First-principles data

At the MACE-MPA-0+D3(BJ) (machine-learned potential) level, Al3Ga2P5 in Cm, no. 8 (-1.5% uniaxial strain parallel to [100]) shows a ΔE vs. the undeformed cell of 1.963 meV per atom and a σ (uniaxial, tension positive) of -2.069 GPa.